DFT results

HSE gives tetragonal Y$_2$RhNi (P4/mmm) an average Fermi velocity of 6.504 10⁵ m/s, a Hill shear modulus of 36.26 GPa, a Young's modulus (Voigt–Reuss–Hill average) of 96.98 GPa, a second-order elastic constant C$_{11}$ of 149.5 GPa, a second-order elastic constant C$_{12}$ of 72.85 GPa and a second-order elastic constant C$_{13}$ of 74.29 GPa.

LDA gives trigonal BaLa (P$\bar{3}$m1) (remark: doubtful) an average Fermi velocity of 2.308 10⁵ m/s.

MS-PBEl gives tetragonal ScPt$_2$In (P4/mmm) (remark: doubtful) an average Fermi velocity of 6.148 10⁵ m/s.

optB86b-vdW predicts that L12 Pt$_3$Ag (uniaxial strain ε = -1% along [110]) has an average Fermi velocity of 4.183 10⁵ m/s, an E$_{strained}$ − E$_{unstrained}$ of 0.927 meV per atom and a σ (uniaxial, tension positive) of -1.939 GPa.